{"formula": "rhombohedral YOF", "sg": "R-3m", "case": "vanadium (V, which isn't a vacancy) on Y's site", "xc": "r2SCAN with HSE06 band edges", "remark": "the carriers may be the host's own; a charge may not be stable; this method missed its lab check", "lowest thermodynamically stable charge state [e]": -3}
{"formula": "tetragonal GaAlSb2", "sg": "P-4m2", "case": "platinum-on-gallium substitution, ordered phase of the alloy", "xc": "r2SCAN+rVV10 with HSE06 band edges", "remark": "a charge may not be stable; a further charge may be stable", "lowest thermodynamically stable charge state [e]": -2}
{"formula": "rhombohedral moly disulfide", "case": "manganese-on-molybdenum substitution", "xc": "hybrid DFT (HSE06)", "remark": "a charge may not be stable; this method missed its lab check", "lowest thermodynamically stable charge state [e]": -2}
{"formula": "cubic Ga7AlAs8", "sg": "F-43m", "case": "nickel-on-gallium substitution, chemically ordered alloy, 4a site, 4 As neighbors, mean bond length 2.46 Å", "xc": "r2SCAN with HSE06 band edges", "remark": "a charge may not be stable; this method missed its lab check", "lowest thermodynamically stable charge state [e]": -2}
{"formula": "Bi3SbTe6", "sg": "R-3m", "case": "interstitial Si, an ordered alloy", "xc": "DD-RSH-CAM", "remark": "a lower state may be missing; a further charge may be stable; this method missed its lab check", "lowest thermodynamically stable charge state [e]": 0.00}
{"formula": "InAl3P4", "sg": "P-43m", "case": "W on Al's site, an ordered alloy", "xc": "DD-RSH-CAM", "lowest thermodynamically stable charge state [e]": -1}
{"formula": "hawleyite (cadmium monosulfide)", "case": "iridium-on-cadmium substitution", "xc": "r2SCAN with HSE06 band edges", "lowest thermodynamically stable charge state [e]": 0.00}
{"formula": "indium monoantimonide", "case": "bismuth-on-indium substitution", "xc": "DD-RSH-CAM", "remark": "a further charge may be stable; this method missed its lab check", "lowest thermodynamically stable charge state [e]": 0.00}
{"formula": "Si2CN4", "sg": "Aea2", "case": "interstitial Pd", "xc": "DD-RSH-CAM", "remark": "a lower state may be missing; the carriers may be the host's own; a charge may not be stable; this method missed its lab check", "lowest thermodynamically stable charge state [e]": -4}
{"formula": "gamma-InSe", "sg": "R3m", "case": "interstitial Cr", "xc": "r2SCAN+rVV10 with HSE06 band edges", "remark": "a lower state may be missing; a further charge may be stable", "lowest thermodynamically stable charge state [e]": 0.00}
{"formula": "zinc-blende ZnS", "sg": "F-43m", "case": "Y on Zn's site", "xc": "DD-RSH-CAM", "remark": "a charge may not be stable; this method missed its lab check", "lowest thermodynamically stable charge state [e]": -1}
{"formula": "cubic Zn4SeS3", "sg": "P-43m", "case": "titanium in an interstitial position, ordered phase of the alloy", "xc": "hybrid DFT (HSE06)", "remark": "a lower state may be missing; a further charge may be stable; this method missed its lab check", "lowest thermodynamically stable charge state [e]": 0.00}
{"formula": "HfZrO4", "sg": "P21", "case": "K on Hf's site, an ordered alloy", "xc": "hybrid DFT (HSE06)", "remark": "a further charge may be stable", "lowest thermodynamically stable charge state [e]": -3}
{"formula": "Mg3CdTe4", "sg": "P-43m", "case": "Si on Mg's site, an ordered alloy", "xc": "DD-RSH-CAM", "remark": "a charge may not be stable; a further charge may be stable", "lowest thermodynamically stable charge state [e]": -2}